formula; symmetry; system; functional; remark; result
tetragonal SnGeO₄; I4₁md; temperature: 300; Boltzmann equation in the hybrid HSE06; -; "Tr(κph)/3 at room temperature at the HSE06 level 17.6 W/(m K); HSE06 Boltzmann-transport lattice thermal conductivity κl along the poorest-conducting direction at room temperature 13.98 W/(m K); ratio of κL along the most conductive direction to that along the least conductive at room temperature (Boltzmann transport, HSE06) 1.77; mean relative phonon linewidth at room temperature (BTE, HSE06) 1.40 %; HSE06 BTE fraction of phonon thermal conductivity arising from intermode tunneling at room temperature 3.33 %"
tetragonal CuBe₂AlTe₄; I4̄; temperature: 300; Boltzmann equation in the hybrid HSE06; -; "Tr(κph)/3 at room temperature at the HSE06 level 17.8 W/(m K); HSE06 Boltzmann-transport lattice thermal conductivity κl along the poorest-conducting direction at room temperature 17.13 W/(m K); ratio of κL along the most conductive direction to that along the least conductive at room temperature (Boltzmann transport, HSE06) 1.06; mean relative phonon linewidth at room temperature (BTE, HSE06) 0.71 %; HSE06 BTE fraction of phonon thermal conductivity arising from intermode tunneling at room temperature 0.31 %"
chalcopyrite BeGeN₂; -; temperature: 300; Boltzmann equation in the hybrid HSE06; -; "Tr(κph)/3 at room temperature at the HSE06 level 82.1 W/(m K); HSE06 Boltzmann-transport lattice thermal conductivity κl along the poorest-conducting direction at room temperature 77.32 W/(m K); ratio of κL along the most conductive direction to that along the least conductive at room temperature (Boltzmann transport, HSE06) 1.19; mean relative phonon linewidth at room temperature (BTE, HSE06) 0.22 %; HSE06 BTE fraction of phonon thermal conductivity arising from intermode tunneling at room temperature 0.36 %"
hexagonal Mg₂BN₂Br; P6̄m2; temperature: 300; Boltzmann equation in the hybrid HSE06; -; "Tr(κph)/3 at room temperature at the HSE06 level 8.4 W/(m K); HSE06 Boltzmann-transport lattice thermal conductivity κl along the poorest-conducting direction at room temperature 5.12 W/(m K); ratio of κL along the most conductive direction to that along the least conductive at room temperature (Boltzmann transport, HSE06) 1.98; mean relative phonon linewidth at room temperature (BTE, HSE06) 1.96 %; HSE06 BTE fraction of phonon thermal conductivity arising from intermode tunneling at room temperature 2.56 %"
tetragonal TiSnO₄; I4̄m2; temperature: 300; Boltzmann equation in the hybrid HSE06; -; "Tr(κph)/3 at room temperature at the HSE06 level 8.7 W/(m K); HSE06 Boltzmann-transport lattice thermal conductivity κl along the poorest-conducting direction at room temperature 5.32 W/(m K); ratio of κL along the most conductive direction to that along the least conductive at room temperature (Boltzmann transport, HSE06) 1.94; mean relative phonon linewidth at room temperature (BTE, HSE06) 3.45 %; HSE06 BTE fraction of phonon thermal conductivity arising from intermode tunneling at room temperature 5.27 %"
tetragonal MgAl₂SiN₄; I4̄2m; temperature: 300; Boltzmann equation in the hybrid HSE06; -; "Tr(κph)/3 at room temperature at the HSE06 level 121.6 W/(m K); HSE06 Boltzmann-transport lattice thermal conductivity κl along the poorest-conducting direction at room temperature 116.33 W/(m K); ratio of κL along the most conductive direction to that along the least conductive at room temperature (Boltzmann transport, HSE06) 1.07; mean relative phonon linewidth at room temperature (BTE, HSE06) 0.23 %; HSE06 BTE fraction of phonon thermal conductivity arising from intermode tunneling at room temperature 0.15 %"
tetragonal GaBP₂; I4̄2d; temperature: 300; Boltzmann equation in the hybrid HSE06; -; "Tr(κph)/3 at room temperature at the HSE06 level 75.0 W/(m K); HSE06 Boltzmann-transport lattice thermal conductivity κl along the poorest-conducting direction at room temperature 69.12 W/(m K); ratio of κL along the most conductive direction to that along the least conductive at room temperature (Boltzmann transport, HSE06) 1.12; mean relative phonon linewidth at room temperature (BTE, HSE06) 0.30 %; HSE06 BTE fraction of phonon thermal conductivity arising from intermode tunneling at room temperature 0.00 %"
rhombohedral Li₂Ta₂TeO₉; R3c; temperature: 300; Boltzmann equation in the hybrid HSE06; -; "Tr(κph)/3 at room temperature at the HSE06 level 5.3 W/(m K); HSE06 Boltzmann-transport lattice thermal conductivity κl along the poorest-conducting direction at room temperature 4.38 W/(m K); ratio of κL along the most conductive direction to that along the least conductive at room temperature (Boltzmann transport, HSE06) 1.65; mean relative phonon linewidth at room temperature (BTE, HSE06) 2.29 %; HSE06 BTE fraction of phonon thermal conductivity arising from intermode tunneling at room temperature 10.83 %"
cubic Mg₃VO₄; Pm3̄m; temperature: 300; Boltzmann equation in the hybrid HSE06; without scattering by spins; "Tr(κph)/3 at room temperature at the HSE06 level 44.2 W/(m K); HSE06 Boltzmann-transport lattice thermal conductivity κl along the poorest-conducting direction at room temperature 44.25 W/(m K); ratio of κL along the most conductive direction to that along the least conductive at room temperature (Boltzmann transport, HSE06) 1.00"
cubic MgIr₂S₄; Fd3̄m; temperature: 300; Boltzmann equation in the hybrid HSE06; -; "Tr(κph)/3 at room temperature at the HSE06 level 33.6 W/(m K); HSE06 Boltzmann-transport lattice thermal conductivity κl along the poorest-conducting direction at room temperature 33.63 W/(m K); ratio of κL along the most conductive direction to that along the least conductive at room temperature (Boltzmann transport, HSE06) 1.00; mean relative phonon linewidth at room temperature (BTE, HSE06) 0.38 %; HSE06 BTE fraction of phonon thermal conductivity arising from intermode tunneling at room temperature 0.71 %"
cubic Mg₆GeO₈; Fm3̄m; temperature: 300; Boltzmann equation in the hybrid HSE06; -; "Tr(κph)/3 at room temperature at the HSE06 level 13.8 W/(m K); HSE06 Boltzmann-transport lattice thermal conductivity κl along the poorest-conducting direction at room temperature 13.77 W/(m K); ratio of κL along the most conductive direction to that along the least conductive at room temperature (Boltzmann transport, HSE06) 1.00; mean relative phonon linewidth at room temperature (BTE, HSE06) 1.26 %; HSE06 BTE fraction of phonon thermal conductivity arising from intermode tunneling at room temperature 4.35 %"
monoclinic Cu₃NiO₄; C2/m; temperature: 300; Boltzmann equation in the hybrid HSE06; without scattering by spins, k-mesh untested; "Tr(κph)/3 at room temperature at the HSE06 level 65.2 W/(m K); HSE06 Boltzmann-transport lattice thermal conductivity κl along the poorest-conducting direction at room temperature 47.91 W/(m K); ratio of κL along the most conductive direction to that along the least conductive at room temperature (Boltzmann transport, HSE06) 1.74"
orthorhombic LaErSc₂O₆; Pmc2₁; temperature: 300; Boltzmann equation in the hybrid HSE06; -; "Tr(κph)/3 at room temperature at the HSE06 level 2.24 W/(m K); HSE06 Boltzmann-transport lattice thermal conductivity κl along the poorest-conducting direction at room temperature 1.98 W/(m K); ratio of κL along the most conductive direction to that along the least conductive at room temperature (Boltzmann transport, HSE06) 1.20; mean relative phonon linewidth at room temperature (BTE, HSE06) 4.20 %; HSE06 BTE fraction of phonon thermal conductivity arising from intermode tunneling at room temperature 23.00 %"
CuPd3O4; Cmmm; temperature: 300; Boltzmann equation in the hybrid HSE06; without scattering by spins; "Tr(κph)/3 at room temperature at the HSE06 level 85.5 W/(m K); HSE06 Boltzmann-transport lattice thermal conductivity κl along the poorest-conducting direction at room temperature 76.77 W/(m K); ratio of κL along the most conductive direction to that along the least conductive at room temperature (Boltzmann transport, HSE06) 1.29"
Al5Rh(BO3)6; P-3; temperature: 300; Boltzmann equation in the hybrid HSE06; -; "Tr(κph)/3 at room temperature at the HSE06 level 28.0 W/(m K); HSE06 Boltzmann-transport lattice thermal conductivity κl along the poorest-conducting direction at room temperature 22.05 W/(m K); ratio of κL along the most conductive direction to that along the least conductive at room temperature (Boltzmann transport, HSE06) 1.41; mean relative phonon linewidth at room temperature (BTE, HSE06) 0.57 %"
tetragonal Fe₃Ru₃Al₄Si₆; P4̄n2; temperature: 300; Boltzmann equation in the hybrid HSE06; -; "Tr(κph)/3 at room temperature at the HSE06 level 8.37 W/(m K); HSE06 Boltzmann-transport lattice thermal conductivity κl along the poorest-conducting direction at room temperature 7.64 W/(m K); ratio of κL along the most conductive direction to that along the least conductive at room temperature (Boltzmann transport, HSE06) 1.14; HSE06 average phonon linewidth-to-frequency ratio at room temperature 0.9 %; HSE06 BTE fraction of phonon thermal conductivity arising from intermode tunneling at room temperature 6.53 %"